DFT results

| compound | symmetry | theory | remark | calculated VBM–CBM gap [eV] |
|---|---|---|---|---|
| Sr₃Al₂N₄ | Pnna | HSE06 | - | 3.02 |
| Tl3PmCl6 | P21/c | r2SCAN+rVV10 | 4f levels left out | 4.10 |